DFT results

Formula & Case & Method & Remark & Result \\
\hline
amorphous multicomponent oxide with In, Ga and Zn cations in a mole ratio of 1:3:6 & Zn atom (bonded to 4 O at 1.94 to 2.02 Å), defect-free quenched configuration #5 & r²SCAN & such values missed their lab check; a learned potential made the glass & quadrupole coupling C_Q of ⁶⁷Zn 18.3 MHz; field-gradient asymmetry η 0.39 \\
non-crystalline Ga-Zn oxide of metal composition Ga:Zn = 2:1 & Zn atom (bonded to 5 O; to 4 O without the defect; 3.10 Å from the defect) at interstitial H (charge -1; as a hydroxyl; nearest metals Ga at 2.2 Å, Ga at 2.2 Å, Zn at 2.4 Å, Ga at 2.9 Å and Ga at 3.1 Å) & HSE06 on r2SCAN geometries & such values missed their lab check; a learned potential made the glass; metals trap two of the electrons & quadrupole coupling C_Q of ⁶⁷Zn 21.8 MHz \\
amorphous multicomponent oxide with In, Ga and Zn cations in a mole ratio of 5:1:6 & Zn atom (neighbours O at 1.93, 1.97 and 2.04 Å; H at 1.71 Å; nearest metal Zn at 2.93 Å; 1.71 Å from the defect) at an O vacancy holding one H (charge -1; as H on metal; the missing O was bonded to 4 Zn; nearest metals Zn at 1.8 Å, Zn at 1.9 Å, Zn at 2.1 Å, Zn at 2.1 Å and Ga at 3.5 Å) & LAK on r2SCAN geometries & such values missed their lab check; a learned potential made the glass; it may ionize in a larger cell; metals trap two of the electrons, and in HSE06 such forms are almost never as stable as charge +1 & quadrupole coupling C_Q of ⁶⁷Zn -11.4 MHz; field-gradient asymmetry η 0.79 \\
non-crystalline In-Zn oxide of metal composition In:Zn = 1:2 & Zn atom (bonded to 4 O; 3.94 Å from the defect) at interstitial H (charge -1; as a hydroxyl; nearest metals Zn at 2.7 Å, In at 2.7 Å, Zn at 2.8 Å, Zn at 3.1 Å and Zn at 3.1 Å) & LAK on r2SCAN geometries & such values missed their lab check; a learned potential made the glass; it may ionize in a larger cell; metals trap two of the electrons, and in HSE06 such forms are almost never as stable as charge +1; includes a lasting rearrangement of the glass & quadrupole coupling C_Q of ⁶⁷Zn -13.4 MHz \\